Calculated properties

[PW6B95-D3(BJ)//ωB97X-D3(BJ)] the gas-phase silylation MoO2Cl2 + SiH4 → MoO2(SiH3)Cl + HCl (remark: not checked against measurements): activation enthalpy at 298 K (from separated reactants, singlet path) = 159.0 kJ/mol
[ωB97M(2)//PBE0-D3(BJ)] gas-phase reaction BMe3 + H2O → BMe2(OH) + CH4 (remark: not checked against measurements; the barrier from the reactants' complex may be much higher): activation enthalpy at 298 K (one step, from separated reactants) = 90.2 kJ/mol
[ωB97M(2)//PBE0-D3(BJ)] gas-phase reaction NbCl5 + H2O → NbCl4(OH) + HCl (remark: not checked against measurements; the barrier from the reactants' complex may be much higher): activation enthalpy at 298 K (one step, from separated reactants) = 12.4 kJ/mol
[r2SCAN-D4//ωB97X-D3(BJ)] gas-phase reaction HfCpCl3 + Si(OH)2(OSiH3)2 → Hf(OSi(OH)(OSiH3)2)Cl3 + CpH, second reactant: a molecular model of a geminal silanol; surface modeled: silica (remark: not checked against measurements; another of the model's groups binds in the highest saddle, which may lie too low; part of the path wasn't followed, so the barrier may be higher): activation enthalpy at 298 K (from separated reactants, singlet path) = 24.8 kJ/mol
[PBE0-D3(BJ)//ωB97X-D3(BJ)] addition reaction MoO₂I₂ + H₂ → MoH(O)(OH)I₂ in the gas phase (remark: not checked against measurements): activation enthalpy at 298 K (from separated reactants, singlet path) = 159.4 kJ/mol
[r2SCAN-D4//PBE0-D3(BJ)] gas-phase reaction Al(CH3CH(CH2)CH3)2(acac) → Al(CH3C(O)CHC(CH2)O)(CH3CH(CH2)CH3) + CH3CH(CH3)CH3, acac: acetylacetonate (remark: the same calculation in ωB97M-V missed its lab check on main-group barriers): activation enthalpy at 298 K (one step) = 204.4 kJ/mol
[ωB97M-V//PBE0-D3(BJ)] the gas-phase reaction HfCp2Me2 + HF → HfCpMe2F + CpH (remark: not checked against measurements; the barrier from the reactants' complex may be much higher): activation enthalpy at 298 K (one step, from separated reactants) = 62.7 kJ/mol, Gibbs energy of activation at 298 K and 1 bar (one step, from separated reactants) = 102 kJ/mol, Gibbs energy of activation at 500 K and 1 bar (one step, from separated reactants) = 130 kJ/mol, Gibbs energy of activation at 700 K and 1 bar (one step, from separated reactants) = 158 kJ/mol
[ωB97M(2)//ωB97M-V] the gas-phase reaction Ir(acac)(chd) + H2 → IrH(chd) + Hacac, acac: acetylacetonato, chd: 1,3-cyclohexadiene (remark: not checked against measurements; the saddle lies below the separated products; oxidative addition wasn't searched): activation enthalpy at 298 K (one step, from separated reactants) = 115.0 kJ/mol
[ωB97M-V//ωB97X-D3(BJ)] gas-phase abstraction pathway from WOF₄ + H to WOF₃ + HF (remark: this method missed its lab check on activation energies; strong spin-orbit coupling is left out): activation enthalpy at 298 K (from separated reactants, doublet path) = 76.7 kJ/mol
[PBE0-D3(BJ)] gas-phase reaction InMe2(OiPr) → InHMe2 + Me2CO (remark: not checked against measurements): activation enthalpy at 298 K (one step) = 94.2 kJ/mol, activation entropy at 298 K and 1 bar (one step) = -12 J/(mol K)
[CCSD(T)//ωB97X-D3(BJ)] reaction of MoO₂F₂ with N₂H₄ to form MoO₂(NH₂NH)F and HF in the gas phase (remark: the same calculation in ωB97M-V missed its lab check on activation energies; the saddle lies below the separated products; its basis overbinds saddles with such heavy atoms, so the barrier is probably too low): activation enthalpy at 298 K (from separated reactants, singlet path) = -2.1 kJ/mol
[r2SCAN-D4//PBE0-D3(BJ)] the gas-phase reaction SnH3(OH) → SnH2 + H2O (remark: not checked against measurements): activation enthalpy at 298 K (one step) = 183.3 kJ/mol
[ωB97M-V//ωB97X-D3(BJ)] gas-phase reaction Hf(CH3O)3Cp + C6H5OH → Hf(OC6H5)(CH3O)3 + CpH, second reactant: a molecular model of a phenolic hydroxyl; surface modeled: an oxidised carbon mask, or a resist (remark: not checked against measurements; part of the path wasn't followed, so the barrier may be higher): activation enthalpy at 298 K (from separated reactants, singlet path) = 50.1 kJ/mol
[PBE0-D3(BJ)] gas-phase reaction Al(CH3)ClF → AlCl + CH3F (remark: the same calculation in ωB97M-V missed its lab check on main-group barriers): activation enthalpy at 298 K (one step) = 426.9 kJ/mol, activation entropy at 298 K and 1 bar (one step) = 6 J/(mol K)
[PBE0-D3(BJ)] gas-phase reaction Si(NMe2)3(OtBu) → Si(NMe2)3(OH) + Me2C=CH2 (remark: not checked against measurements): activation enthalpy at 298 K (one step) = 229.8 kJ/mol, activation entropy at 298 K and 1 bar (one step) = 18 J/(mol K)
[CCSD(T)//PBE0-D3(BJ)] the gas-phase reaction Al(CH3CH(CH2)CH3)I2 → AlHI2 + CH3C(CH2)CH3 (remark: the same calculation in ωB97M-V missed its lab check on main-group barriers): activation enthalpy at 298 K (one step) = 114.3 kJ/mol
[PBE0-D3(BJ)] the gas-phase reaction WEt6 + NH3 → WEt5(NH2) + C2H6 (remark: not checked against measurements; the barrier from the reactants' complex may be much higher): activation enthalpy at 298 K (one step, from separated reactants) = 63.6 kJ/mol, activation entropy at 298 K and 1 bar (one step, from separated reactants) = -155 J/(mol K)
[ωB97M-V//ωB97X-D3(BJ)] bimolecular gas-phase abstraction step CH₃ + ZrF₄ → CH₃F + ZrF₃ (remark: this method missed its lab check on activation energies): activation enthalpy at 298 K (from separated reactants, doublet path) = 201.2 kJ/mol
[ωB97M-V//ωB97X-D3(BJ)] reaction of Ga(C₂H₅)₃ with HCl to form Ga(C₂H₅)₂Cl and C₂H₆ in the gas phase (remark: this method missed its lab check on activation energies): activation enthalpy at 298 K (from separated reactants, singlet path) = 9.6 kJ/mol
[PBE0-D3(BJ)] gas-phase reaction Sn(OtBu)4 + HF → SnF(OtBu)3 + tBuOH (remark: not checked against measurements; the saddle lies below the separated products; the reactants first form a complex; the barrier from the reactants' complex may be much higher): activation enthalpy at 298 K (one step, from separated reactants) = -24.7 kJ/mol, activation entropy at 298 K and 1 bar (one step, from separated reactants) = -145 J/(mol K)
[PBE0-D3(BJ)] the gas-phase reaction Ta(OMe)5 → TaH(OMe)4 + HCHO (remark: not checked against measurements; the saddle lies below the separated products): activation enthalpy at 298 K (one step) = 208.4 kJ/mol, activation entropy at 298 K and 1 bar (one step) = 5 J/(mol K)
[PBE0-D3(BJ)] the gas-phase reaction Mo(NtBu)2H(NMe2) → Mo(NtBu)2 + HNMe2 (remark: not checked against measurements; the saddle lies below the separated products; the products need a change of spin): activation enthalpy at 298 K (one step) = 181.3 kJ/mol, activation entropy at 298 K and 1 bar (one step) = 6 J/(mol K)
[r2SCAN+rVV10//PBE0-D3(BJ)] gas-phase reaction HCHO → CO + H2 (remark: the same calculation in ωB97M-V missed its lab check on main-group barriers): activation enthalpy at 298 K (one step) = 322.7 kJ/mol
[PBE0-D3(BJ)] gas-phase reaction ZrCl3(OtBu) → ZrCl3(OH) + Me2C=CH2 (remark: not checked against measurements): activation enthalpy at 298 K (one step) = 192.5 kJ/mol, activation entropy at 298 K and 1 bar (one step) = 11 J/(mol K)
[PBE0-D3(BJ)] gas-phase reaction SiH2(NMe2)2 + NH3 → SiH2(NH2)(NMe2) + HNMe2 (remark: not checked against measurements; the barrier from the reactants' complex may be much higher): activation enthalpy at 298 K (one step, from separated reactants) = 90.9 kJ/mol, activation entropy at 298 K and 1 bar (one step, from separated reactants) = -169 J/(mol K)
[r2SCAN-D4//PBE0-D3(BJ)] gas-phase reaction Ta(iBu)F4 → TaHF4 + Me2C=CH2 (remark: not checked against measurements; the saddle lies below the separated products): activation enthalpy at 298 K (one step) = 108.6 kJ/mol
[rev-vdW-DF2//PBE0-D3(BJ)] gas-phase reaction Al(N(CH3)2)2(MeCp) → AlH(N(CH3)2)2 + cyclo[C(CH2)CHCHCHCH] (remark: the same calculation in ωB97M-V missed its lab check on main-group barriers; a bond opens before this saddle, over an unknown barrier): activation enthalpy at 298 K (one step) = 172.3 kJ/mol
[PBE0-D3(BJ)] the gas-phase reaction PH3 + HF → PH2F + H2 (remark: not checked against measurements; the barrier from the reactants' complex may be much higher): activation enthalpy at 298 K (one step, from separated reactants) = 249.8 kJ/mol, activation entropy at 298 K and 1 bar (one step, from separated reactants) = -112 J/(mol K)
[PW6B95-D3(BJ)//ωB97X-D3(BJ) (ωB97X-V for some structures)] the gas-phase addition MoOF4 + CH3OH → Mo(CH3O)(OH)F4 (remark: not checked against measurements): activation enthalpy at 298 K (from separated reactants, singlet path) = 78.0 kJ/mol
[PW6B95-D3(BJ)//ωB97X-D3(BJ)] gas-phase protolysis Ru(C2H5)Cp(CO)2 + HI → Ru(C2H5)I(CO)2 + CpH (remark: the same calculation in ωB97M-V missed its lab check on activation energies): activation enthalpy at 298 K (from separated reactants, singlet path) = 106.3 kJ/mol
[r2SCAN-D4//PBE0-D3(BJ)] gas-phase reaction WCp2H2 + H2O → WCp2H(OH) + H2 (remark: not checked against measurements; the barrier from the reactants' complex may be much higher): activation enthalpy at 298 K (one step, from separated reactants) = 183.3 kJ/mol
[PBE0-D3(BJ)] the gas-phase reaction SiMe3(NC4H8) + H2O → SiMe2(NC4H8)(OH) + CH4, NC4H8: pyrrolidino (remark: not checked against measurements; the barrier from the reactants' complex may be much higher): activation enthalpy at 298 K (one step, from separated reactants) = 172.4 kJ/mol, activation entropy at 298 K and 1 bar (one step, from separated reactants) = -171 J/(mol K)